Calculations on Ge1 Ti7 (Pma2) with r²SCAN (remark: the magnetic order is undecided) yield a total magnetic moment per atom of 0.01 μ_B/atom.
Calculations on GdN (Fm-3m) with r²SCAN yield a total magnetic moment per atom of 3.50 μ_B/atom. In experiments on GdN (Fm-3m), the saturation moment per atom is 3.3 μB (0 K).